Formula; Symmetry; Case; Theory; Formation energy at the VBM for charge state +3 [eV]; Formation energy at the VBM for charge state +1 [eV]; Formation energy at the VBM for charge state 0 [eV]
Cd₂Na₃AsO₆; C2/m; point defect Asᵢ, at the defect's most favorable μ limit; r²SCAN with HSE06 band edges; -3.48; 1.07; 4.01